{"formula": "AlHTe", "sg": "Fdd2", "xc": "DFT-r2SCAN", "energy of formation [eV per atom]": -0.25}
{"formula": "KYSiSe₄", "sg": "P2₁2₁2₁", "xc": "r2SCAN+rVV10", "net moment [μB per atom]": 0.00}
{"formula": "Fe-Be compound Fe₂Be", "sg": "I4/mcm", "xc": "DFT-r2SCAN", "volume [Å³ per atom]": 10.2}
{"formula": "La₂Pd₃Ge₅ (lanthanum palladium germanide)", "sg": "Ibam", "xc": "DFT-r2SCAN", "net moment [μB per atom]": 0.00}